Calculated properties

crystal	symmetry	theory	result
LuBiO3	R3c	r2SCAN with independent particles and HSE06's gap	Abbe value 24.9; polarization-dependent absorption edge shift 0.00 eV; independent-particle electronic dielectric constant 4.59; theoretical maximum solar cell efficiency for a film 500 nm thick 0.0 %; abs. coeff. (589 nm) 0.00 per μm
monoclinic PaTaO5	C2/c, #15	r2SCAN with independent particles and HSE06's gap	Abbe value 28.2; polarization-dependent absorption edge shift 0.14 eV; independent-particle electronic dielectric constant 4.45; theoretical maximum solar cell efficiency for a film 500 nm thick 0.0 %; abs. coeff. (589 nm) 0.00 per μm
sulvanite-type copper tantalum sulfide	-	r2SCAN with independent particles and HSE06's gap	Abbe value 12.0; polarization-dependent absorption edge shift 0.00 eV; independent-particle electronic dielectric constant 5.79
orthorhombic Cs2NaNbSe4	Fddd, #70	r2SCAN+rVV10 with independent particles and HSE06's gap	Abbe value 8.0; polarization-dependent absorption edge shift 0.22 eV; independent-particle electronic dielectric constant 4.39; theoretical maximum solar cell efficiency for a film 500 nm thick 4.3 %; abs. coeff. (589 nm) 0.00 per μm
chalcopyrite lithium aluminum telluride	-	r2SCAN with independent particles and HSE06's gap	Abbe value 11.6; polarization-dependent absorption edge shift 0.15 eV; independent-particle electronic dielectric constant 5.71
Ca3MoO6	P21/c	r2SCAN with independent particles and G0W0's gap	Abbe value 22.2; polarization-dependent absorption edge shift 0.06 eV; independent-particle electronic dielectric constant 4.32; theoretical maximum solar cell efficiency for a film 500 nm thick 0.0 %; abs. coeff. (589 nm) 0.00 per μm